DFT results

Crystal; Space group; System; expt.; Theory; Remark; Result
gallium(III) phosphate; I4̄, No. 82; -; -; r²SCAN; -; "elastic stiffness c33 58.18 GPa; elastic stiffness c44 20.37 GPa; ν_VRH 0.196; polycrystalline longitudinal sound velocity 4.146 km s⁻¹; v_t (polycrystal) 2.549 km s⁻¹; Debye temperature from elastic wave velocities 340.6 K"
Pd₃Ir; C2/c, No. 15; on the lattice of Pd3Ni; -; r²SCAN; -; electronic DOS in a window of about ±0.2 eV centered on the Fermi energy 1.321 states/eV per atom
ordered Zr₀.₅Hf₀.₅Si; Pmmn, No. 59; on the lattice of ZrTiSi2; -; PBEsol; -; "mean nearest-neighbour distance 2.620 angstrom; average nearest-neighbor distance at the 10-coordinate Hf site 2.800 angstrom"
Ni2Si; Fm-3m; -; Ni2Si (Pnma): density 7.4 g/cm³ (300 K); PBE; -; "unit-cell edge length a 5.319 angstrom; ρ_calc 6.421 g/cm³; mean nearest-neighbour distance 2.303 angstrom"
WMo₃S₃Te₅; Cm, No. 8; +2.4% shear strain between [010] and [001]; -; optB88-vdW; -; directionally averaged hole effective mass (harmonic mean) 1.956 m0
VSn3S8; P2/m; -; -; PBE+D3(BJ); -; heat of formation -0.57 eV/atom
marcasite-type ruthenium diphosphide; Pnnm, No. 58; -; -; PBEsol; without LO-TO splitting; highest Γ-point phonon frequency 509 cm^-1
Nb₂SiS; Imm2, No. 44; on the lattice of Nb2GeS; -; revTPSS; doubtful; electronic DOS in a window of about ±0.2 eV centered on the Fermi energy 0.183 states/eV per atom
palladium(II) selenate; C2/c, No. 15; -; -; PBEsol; -; volume per atom 15.8 Å^3/atom
In₃GaSe₃S; P3m1, No. 156; at 2 GPa; -; LDA; -; volume per atom 25.0 Å^3/atom
Li₅VP₂O₉; I4/mcm, No. 140; -0.5% biaxial strain in the (100) plane; -; MACE-MPA-0 (machine-learned potential); -; "energy relative to the unstrained structure 0.261 meV atom⁻¹; ⟨σ_∥⟩ (tension positive) -0.806 GPa"
MnFePd₂; P4/mmm, No. 123; -; -; r²SCAN; not the ground state; total magnetic moment per atom 2.06 μB/atom